[DFT (PBEsol)] WC-type NbN (P6̄m2), +3% shear deformation between [112̄0] and [11̄00] (remark: doubtful): EPC constant λ = 0.099, electron mean free path λ (300 K) = 22.72 nm [observed: unstrained NbN (phase not stated): electron–phonon coupling constant 0.95 (femtosecond pump-probe reflectivity)]
[DFT (PBEsol)] LiIn₃ (Pm3̄m) (remark: doubtful: two programs disagree under PBEsol): EPC constant λ = 0.657
[DFT (r2SCAN)] BaCaCuAg (Amm2): EPC constant λ = 0.334, electron mean free path λ (300 K) = 7.261 nm
[DFT (r2SCAN)] Pt₂YLa (Amm2): EPC constant λ = 0.338, electron mean free path λ (300 K) = 7.369 nm
[DFT (r2SCAN)] RhP (Cmcm): EPC constant λ = 0.568, electron mean free path λ (300 K) = 5.170 nm
[DFT (r2SCAN)] GaLuCaSi (Amm2), keeping the CaLaGaSi lattice: EPC constant λ = 0.625, electron mean free path λ (300 K) = 2.911 nm
[DFT (r2SCAN)] AlGa₂N₂P (P3m1), -1% (112̄0) biaxial strain (remark: doubtful): EPC constant λ = 0.166, electron mean free path λ (300 K) = 39.26 nm
[DFT (r2SCAN)] Zr₃NbC₄ (Pmmm), keeping the NbTi₃C₄ lattice: EPC constant λ = 0.368, electron mean free path λ (300 K) = 13.41 nm
[DFT (r2SCAN)] CuCd₅ (Pmmm), keeping the Ag₅Cu lattice: EPC constant λ = 0.293, electron mean free path λ (300 K) = 23.00 nm
[DFT (PBEsol)] Hf2Ir (I4/mmm) (remark: doubtful): EPC constant λ = 0.469
[DFT (PBEsol)] CaCd3 (Pm-3m) (remark: doubtful): EPC constant λ = 0.736, electron mean free path λ (300 K) = 5.538 nm
[DFT (r2SCAN)] TaV2Si6 (C222): EPC constant λ = 0.368, electron mean free path λ (300 K) = 5.600 nm
[DFT (r2SCAN)] Cu₂PdTi (Pmmn): EPC constant λ = 0.352, electron mean free path λ (300 K) = 5.545 nm
[DFT (r2SCAN)] Nb₃WSi₃Ge (Pm) (remark: doubtful: differences from other cells or methods may come from unequal k-meshes, smearings or other settings): EPC constant λ = 0.657, electron mean free path λ (300 K) = 4.002 nm
[DFT (r2SCAN)] ZrHfCN (Pmn2₁): EPC constant λ = 0.436, electron mean free path λ (300 K) = 7.795 nm
[DFT (r2SCAN)] PtCu3 (Cmmm): EPC constant λ = 0.119, electron mean free path λ (300 K) = 32.86 nm
[DFT (PBEsol)] orthorhombic NiGe (Pnma), uniaxial strain ε = -1.5% along [010]: EPC constant λ = 0.217, electron mean free path λ (300 K) = 12.97 nm
[DFT (r2SCAN)] AuPdCa (Imma): EPC constant λ = 0.166, electron mean free path λ (300 K) = 18.94 nm
[DFT (r2SCAN)] ZrWSi (Ima2): EPC constant λ = 0.281, electron mean free path λ (300 K) = 5.769 nm
[DFT (r2SCAN)] MgAgSr₂ (Amm2): EPC constant λ = 0.268, electron mean free path λ (300 K) = 9.650 nm
[DFT (r2SCAN)] RhIrRuTa (Pmmm): EPC constant λ = 0.375, electron mean free path λ (300 K) = 9.941 nm
[DFT (r2SCAN)] AlCuAu (Ama2): EPC constant λ = 0.324, electron mean free path λ (300 K) = 14.83 nm
[DFT (r2SCAN)] GaPdLi₂ (F4̄3m): EPC constant λ = 0.440, electron mean free path λ (300 K) = 9.833 nm
[DFT (r2SCAN)] Zn₆Zr (Fm3̄m): EPC constant λ = 1.407, electron mean free path λ (300 K) = 2.187 nm